DFT results

compound, case, method, remark, "core-level O 1s binding energy (from the vacuum level of the adsorbate-free surface, calibrated to one measured line) [eV]", core-level O 1s binding-energy shift (relative to the substrate's own line) [eV]
(101) surface of α-cristobalite SiO2 with a single-silanol density of 4.9 nm⁻², "surface O atom (bonded to H and Si, and to Ta of the adsorbate; level with the adsorbate-free surface's top heavy atom) beside the adsorbed product of the step O-TaCl4* + H2O → O-TaCl3(OH)* + HCl (earlier: TaCl5 binds at O-H and loses Cl as HCl), adsorbed at an areal density of 0.61/nm²", PBEsol ΔSCF on r²SCAN+rVV10 geometries, "its lab check passed, but had no case like this; the product may have lower forms", 539.50, 1.56